Task: estimate the HSE06 result for Ca3Cu12NiSn16O48 (Fmm2) (remark: the magnetic order is undecided).
Answer: largest atomic moment 1.63 μB, magnetisation 0.13 T and lead of parallel spins over the best other order -2 meV per magnetic atom